First-principles data

[LAK] niobium diselenide (NbSe2) in Pa-3: density of states within about 0.4 eV of the Fermi level = 1.007 states/eV per atom